HSE06 hybrid DFT predicts that Ca2CuFeO4 (space group P4/mmm) (+3.6% biaxial strain in the (001) plane) has a largest spin moment on one atom of 3.591 μB.
DFT (PBEsol) gives zinc blende SiGe a shear modulus (Hill average) of 57.31 GPa, a Young's modulus (Hill average) of 139.6 GPa and an energy relative to the P3m1 structure of -5.06 meV/atom.